Task: estimate the DFT (r2SCAN) result for a vacancy of O next to interstitial H in monoclinic ZrO2 (P21/c) (charge +1, at a 3-fold site of O, C1 symmetry, local vibrational mode: the highest of 2) (remark: the H fills the vacancy).
Answer: harmonic frequency ω 1319 cm⁻¹ and wavenumber ν̃ in the harmonic approximation for ²H on the defect's H site 947 cm⁻¹

Task: estimate the ωB97M-V//ωB97X-D3(BJ) result for gaseous SH(NEt2) (name: (diethylamido)hydridosulfur) (remark: not checked against measurements; spin-contaminated).
Answer: vertical detachment energy of the anion (weakly bound fragments) 2.65 eV

Q: What does harmonic transition-state theory on optB88-vdW//rev-vdW-DF2 give for the surface reaction RuCl2(CO)3* + O* ⟶ RuCl2(CO)2* + CO2* on the Ru(0001) slab (remark: the same calculation in rev-vdW-DF2 missed its lab check on barriers; the saddle is only one stage's, and another may be higher; DFT didn't follow the whole path; further bonds break past the saddle)?
A: The log10 of the forward rate constant in site⁻¹ s⁻¹ at 200 °C and unit coverages is -6.1, the log10 of the forward rate constant in site⁻¹ s⁻¹ at 300 °C and unit coverages is -2.9, the log10 of the forward rate constant in site⁻¹ s⁻¹ at 400 °C and unit coverages is -0.7 and the 300 °C reverse rate constant per site at unit coverages, log10(k/s⁻¹) is 5.4.

Task: estimate the HSE06 ΔSCF on r²SCAN geometries result for a Ga atom (neighbours O at 1.78, 1.80 and 1.80 Å; nearest metal Ga at 3.17 Å; 2.43 Å from the defect) at an O vacancy (charge +2; the missing O was bonded to 1 In, 1 Ga and 2 Zn; nearest metals In at 2.2 Å, Ga at 2.4 Å, Zn at 2.4 Å, Zn at 2.5 Å and In at 3.6 Å) in amorphous phase of InGaZnO4 (270 K/ps quench) (remark: not checked against measurements; a learned potential made the glass; without the cell's charged background, about 0.2 eV higher per unit of positive charge).
Answer: ΔEB(Ga 2p) with respect to the pristine-film Ga average 1.55 eV

Task: estimate the ωB97M-V/SMD//B3LYP-D4 with 12 explicit outer waters result for H⁺ release from aqueous [Pb(H2PO4)(H2O)4]⁺ with elimination of H2O to form dissolved [Pb(HPO4)(H2O)3] (ligand, in any protonation state: phosphate) (remark: this method missed its lab check; the method's mean absolute error on like measurements is 1.6 log units).
Answer: pKa (25 °C) 3.3 and standard Gibbs free energy of reaction at 25 °C 18.9 kJ mol⁻¹

Task: estimate the r²SCAN+rVV10 result for the reaction O-H* + MoO2Cl2 → O-MoO2Cl* + HCl at a full inhibitor layer of hexamethyldisilazane (bound by SiMe3(NHSiMe3) + H* → SiC3H9* + SiC3H11N; 2.8 per nm²) on amorphous SiO2 with 4.1×10¹⁴ OH/cm² (A = 1.45 nm² per cell) (remark: one patch of a glass that a learned potential made; the slab has a lower form).
Answer: net Bader charge of the reacting O atom at the TS -1.40 e, net Bader charge of the reacting H atom at the TS 0.52 e, net Bader charge of the reacting Mo atom at the TS 2.54 e and net Bader charge of the reacting Cl atom at the TS -0.58 e

Task: estimate the r²SCAN+rVV10 result for adsorbed Si2H6 on Si(110):H with every surface Si site bearing one H (coverage 0.80 × 10¹⁴ cm⁻², molecular state) (remark: not checked against measurements).
Answer: electronic adsorption energy ΔE_ads, exothermic negative -0.22 eV

Task: estimate the r²SCAN+rVV10 result for an unsupported 4-cation-layer slab model of the rutile (P42/mnm) TiO2 (110) surface ((2×1) surface cell of 38 Å², 5 H2O adsorbed per side) (remark: not checked against measurements).
Answer: average surface M–O_2c bond length 1.86 Å, average Bader charge of 2-fold coordinated surface O -1.12 e, average surface M–O_3c bond length 1.96 Å, average Bader charge of 3-fold coordinated surface O -1.19 e, mean surface M–(μ_1-OH) distance 1.91 Å and average Bader charge on surface OH species coordinated to 1 metal atom -0.60 e

Task: estimate the DFT (r2SCAN) result for Re-Al divacancy in Re2Al (I4/mmm) (remark: this method missed its lab check on diffusion in compounds; a lower path may exist; uses lower magnetic states in which it wasn't relaxed).
Answer: basal-plane migration energy 2.23 eV, activation enthalpy of diffusion perpendicular to c, ΔHf + ΔHm, at stoichiometry and 300 °C 7.65 eV, activation energy for migration along [001] 4.58 eV, Ea of diffusion along [001], formation energy included, stoichiometric material at 300 °C 10.00 eV and diffusion barrier along [001] with the lowest metastable state along the pathway as the energy zero 4.42 eV

Task: estimate the HSE06 (partly with r²SCAN force constants) + T-matrix and Boltzmann transport result for As incorporated on the C sublattice in 4H-SiC (P63mc) (4H phase, 1×10²⁰ cm⁻³ defects on C h sites, charge state +1, at 300 K, within the RTA, without free-carrier scattering) (remark: the same calculation in r2SCAN missed its lab check on dopants that give free carriers; the defect's scattering is probably a little low).
Answer: frequency at which the cumulative κL reaches 50% of its total 2.6 THz and phonon MFP Λ at κ_cum/κL = 50% 1700 nm

Task: estimate the DFT-LDA result for perovskite SrHfO3 with 1 N for O and 1 F for O in 8 formula units (lowest arrangement found, stress-free, space group P1, pseudocubic axes a ≤ b ≤ c) (remark: the same calculation in r2SCAN+rVV10 missed its lab check).
Answer: soft TO mode frequency for E ∥ a 196 cm⁻¹, soft TO mode frequency for E ∥ b 247 cm⁻¹, polar soft-mode frequency ωSM along c 247 cm⁻¹, Δε_soft/ε_ion along a 0.18, soft-mode share of the b-axis lattice permittivity 0.09 and relative contribution of the soft mode to the lattice dielectric constant along c 0.11

Q: What does PBE0-D3(BJ)//ωB97X-D3(BJ) give for the gas-phase EI fragmentation GaCl2(PH3) + e⁻ → [GaCl(PH3)]⁺ + Cl + 2e⁻ (remark: not checked against measurements)?
A: The Eth (thermochemical, 0 K) is 10.60 eV.

Q: What does r²SCAN ΔSCF on r²SCAN+rVV10 geometries give for a C atom (bonded to 3 H and C) of intact adsorbed BuSH on pristine copper (111) substrate (θ = 1.14 nm⁻²) (remark: not checked against measurements; the hole is probably overscreened in this small cell)?
A: The core-level C 1s binding-energy shift (relative to C bonded to 3 H and C in gaseous BuSH, after adding the adsorbate-free surface's work function) is -0.96 eV and the final-state (screening) part of the C 1s shift (relative to C bonded to 3 H and C in gaseous BuSH, after adding the adsorbate-free surface's work function) is -1.81 eV.

Task: estimate the r²SCAN+rVV10 result for the P21/c monoclinic phase of ZrO2 with Ba dopants at 6.25% of cation sites and charge-neutralizing O vacancies at 3.12% of sites (σ = 0, single SQS configuration, Zr30Ba2O62).
Answer: monoclinic β angle 98.4 deg and crystal volume per cation-sublattice site 35.42 Å3

Task: estimate the harmonic transition-state theory on optB88-vdW//rev-vdW-DF2 result for NH2* → NH* + H* on Mo(110) (remark: the same calculation in rev-vdW-DF2 missed its lab check on barriers).
Answer: base-10 logarithm of the forward reaction rate constant in s⁻¹ at 200 °C 8.5, base-10 logarithm of the forward reaction rate constant in s⁻¹ at 300 °C 9.3, base-10 logarithm of the forward reaction rate constant in s⁻¹ at 400 °C 9.9 and 300 °C reverse rate constant per site at unit coverages, log10(k/s⁻¹) 0.4

Q: What does optB88-vdW//r²SCAN+rVV10 give for MoCl5 adsorbed on a full inhibitor layer of benzotriazole (bound by benzotriazole → C6H5N3*; 2.0 per nm²) on clean (110) surface of tungsten (A = 1.48 nm² per cell) (remark: not checked against measurements)?
A: The molecular ΔE_ads (negative for binding) is -1.96 eV.

Task: estimate the r²SCAN+rVV10 result for Mo_5 cluster on the clean m-HfO2(-111) surface (most stable configuration found, no reaction with the surface) (remark: this method missed its lab check; rests on an intact structure that is metastable against reacting with the surface).
Answer: cluster binding energy per atom vs. separated adatoms on the surface (positive = bound) 2.36 eV and binding energy of one atom to the rest of the adsorbed cluster, relative to an isolated adatom (positive if bound) 2.93 eV

Task: estimate the DFT (r2SCAN) result for interstitial Cl in ZrSi2 (Cmcm) (remark: a host atom left its site as it relaxed; another form has nearly the same energy).
Answer: Ω_rel (supercell size: 216 sites) 24.3 Å3, shortest defect–Zr distance 2.44 Å and Bader charge on the Cl point-defect atom -0.80 e

Q: What does rev-vdW-DF2 give for the elementary step cyclo[CH2CH2CH2CH2CH]* ⟶ cyclo[CH2CH2CH2CHCH]* + H* on the Si-terminated (111) facet of TiSi2 in the C54 structure?
A: The dTS(C-H), breaking bond is 1.80 Å, the absolute value of the transition-state imaginary frequency, frozen slab is 792 cm⁻¹, the net Bader charge on the adsorbate in the activated complex is -0.61 e and the ZPE(TS) − ZPE(reactant state) is -0.20 eV.

Q: What does optB88-vdW//rev-vdW-DF2 give for Al(C2H5)Cl2* → AlCl2* + C2H5* on Al/Ir-terminated IrAl(110) (remark: this method puts whole depositions too far uphill)?
A: The reaction energy with each species adsorbed separately is -0.20 eV.

Task: estimate the DFT (PBEsol) result for rock salt GaN with Ge on 18.8% of the cation sites and compensating vacancies on 6.25% of the cation sites (stress-free, one quasi-random Ga36Ge9N48 cell) (remark: the same calculation in r2SCAN+rVV10 missed its lab check).
Answer: energy relative to the wurtzite phase 636.5 meV per formula unit

Task: estimate the r²SCAN+rVV10 result for interstitial Ru in gamma-InSe (R3m).
Answer: Q_Bader(Ru), q = +1 -0.36 e, Q_Bader(Ru), q = 0 -0.56 e and Q_Bader(Ru), q = -1 -0.61 e

Q: What does r²SCAN-D4//ωB97X-D3(BJ) give for the gas-phase dissociative ionization e⁻ + NEtMe2 → CH3N(CH2)CH2CH3⁺ + H + 2 e⁻ (parent molecule: ethyldimethylamine)?
A: The Eth (thermochemical, 0 K) is 9.22 eV.

Task: estimate the scalar-relativistic CCSD(T) result for an isolated pair of neutral H and Ni atoms (lowest electronic state found, relative to the separate atoms) (remark: not checked against measurements; less sure, as one determinant describes the pair poorly).
Answer: interaction energy at a separation of 1.1 Å -0.952 eV and interaction energy at a separation of 1.2 Å -1.758 eV

Task: estimate the ωB97M-V/SMD//B3LYP-D4 result for the transition state in the aqueous cleavage of the Ge-Si bond of GeH2(SiH3)-SiH3 (a cluster model of SiGe) by water (helped by HF) (3 further explicit waters, etchant at 1 mol/L, direct path with no adduct; at this point: Si-F forms, Ge-O forms, Ge-Si breaks and H transfer).
Answer: Wiberg bond index (WBI) for the Ge-Si bond to the departing group 0.17, IAO-derived charge of the germanium center 0.54 e, partial charge on the leaving silicon from intrinsic atomic orbital analysis 0.02 e and Wiberg bond index of the forming Ge–O bond 0.49

Q: What does r²SCAN-D4//ωB97X-D3(BJ) give for the gas-phase ion-pair formation e⁻ + SiH2(OMe) → SiH(OMe)⁺ + H⁻ + e⁻ (remark: not checked against measurements)?
A: The Eth (thermochemical, 0 K) is 10.04 eV.

Q: What does hybrid DFT (HSE06) give for In incorporated on the Ge sublattice in cristobalite-like GeSe2 (I-42d)?
A: The dNN(In–Se) at q = +1 is 2.51 Å, the off-center displacement of In (charge state +1) is 0.19 Å, the dNN(In–Se) at q = 0 is 2.55 Å, the off-center displacement of In (charge state 0) is 0.07 Å, the dNN(In–Se) at q = -1 is 2.57 Å and the off-center displacement of In (charge state -1) is 0.02 Å.

Task: estimate the r²SCAN on r²SCAN+rVV10 geometries result for a surface Si atom (bonded to 3 Ge, and to C of the adsorbate; level with the adsorbate-free surface's top heavy atom) beside reacted CH2 (turned into CH3 (with H from the slab, on Si)) on H:Si0.5Ge0.5(100)-(2×1) with both atoms of every dimer singly H-terminated (θ = 0.82 nm⁻²) (remark: one random arrangement of the alloy; other products may be lower).
Answer: Bader effective charge of silicon in the ground state 1.07 e and Bader charge of Si with the core hole (hole charge included) 0.01 e

Q: What does ωB97M-V/SMD//B3LYP-D4 give for the aqueous cleavage of the Si-H bond of Si(SiH3)2F-H (a cluster model of silicon) by OH⁻ (3 further explicit waters, etchant at 1 mol/L, associative path) (remark: this method missed its lab check)?
A: The free energy of the pre-reaction complex with respect to the isolated reactants at 25 °C is 33.4 kJ mol⁻¹, the Gibbs free energy of the intermediate (adduct) relative to the separated reactants at 25 °C is -21.7 kJ mol⁻¹, the ΔG(TS2) vs. separated reactants (Si-H breaks, 2 H transfers, 25 °C) is 31.0 kJ mol⁻¹ and the Gibbs free energy of the product complex relative to the separated reactants at 25 °C is -93.0 kJ mol⁻¹.

Task: estimate the r²SCAN+rVV10 result for one Ar atom on free-standing graphene with a divacancy whose 4 rim atoms are replaced by N (remark: r2SCAN+rVV10 missed its lab check on the few such cases measured).
Answer: relative energy of the membrane-crossing TS (free gas + sheet = 0) 6.51 eV, adsorption energy E_ads in the physisorbed state (negative when bound) -0.131 eV and permeation barrier from the physisorbed state 6.64 eV

Q: What does rev-vdW-DF2 give for SiF2N(CH3)2* → N(CH3)2* + SiF2* on Ni/Si-terminated NiSi(111) (remark: not checked against measurements)?
A: The reaction energy with each species adsorbed separately is 0.24 eV.

Task: estimate the optB88-vdW//rev-vdW-DF2 result for the reaction Ni(tmeda)Cl2* + H* → Ni(tmeda)Cl* + HCl* on Ni-terminated δ-Ni2Si(100) (axes b < a < c) (tmeda: tetramethylethylenediamine) (remark: the same calculation in rev-vdW-DF2 missed its lab check; only an estimate, as no saddle converged).
Answer: E_act vs. separately adsorbed reactants 1.11 eV